According to PBEsol0, Y2TaPO8 (Cm) (on the lattice of La2TaPO8) has a calculated smallest direct gap of 5.625 eV.
According to PBE+U, orthorhombic GeSi2O6 (C222) has a calculated smallest direct gap of 4.672 eV.
At the r2SCAN level, monoclinic AlGa2Sc3N6 (Cm) (+0.8% biaxial strain in the (100) plane) shows a calculated smallest direct gap of 2.760 eV.
According to vdW-DF, trigonal Zn5CdSeTe5 (P3m1) has a calculated smallest direct gap of 0.693 eV.
According to HSE06, monoclinic TiGe3O8 (C2/m) has a calculated smallest direct gap of 3.654 eV.
At the GW (G0W0@PBE) level, WMoO6 (Amm2) (+2% biaxial strain in the (001) plane) shows a calculated smallest direct gap of 2.340 eV.
According to r2SCAN, HfZrTi2O8 (Amm2) has a calculated smallest direct gap of 2.773 eV.
According to HSE06, trigonal ZrCe2S6 (P-3m1) (remark: doubtful: the step to a band edge, which was taken from another method's bands, may not hold here) has a calculated smallest direct gap of 1.058 eV.
At the HSE06 level, InGaPAs (R3m) shows a calculated smallest direct gap of 0.720 eV.
According to B3LYP, trigonal Ga2InBN4 (P3m1) (on the lattice of InAl2BN4) has a calculated smallest direct gap of 2.746 eV.
At the PBEsol level, rhombohedral NbLi7O6 (R3) shows a calculated smallest direct gap of 4.064 eV.
According to PBE0@PBE, rhombohedral Li5AuCl6 (R3) (+2.4% uniaxial strain along [0001]) has a calculated smallest direct gap of 4.839 eV.